WC gives ScTiMn4 [F-43m] (-2% biaxial strain in the (111) plane) a DOS near EF (about ±0.2 eV) of 1.186 states/eV per atom, a spin polarisation of the electronic states near the Fermi level of 29.33 % and a maximum local spin moment of 0.886 μB. DFT-r2SCAN gives MgZn4 [I4/m] (on the lattice of MgAl4) a DOS near EF (about ±0.2 eV) of 0.339 states/eV per atom, a Drude ħω_p (rms average over x, y and z) of 9.738 eV, a free-carrier plasma energy in the ab plane of 9.753 eV, an ωp ∥ c of 9.708 eV, a bulk resistivity × MFP, directional mean of 7.188 10⁻¹⁶ Ω m² and an in-plane ρ0 × λ (⊥ c) of 7.223 10⁻¹⁶ Ω m².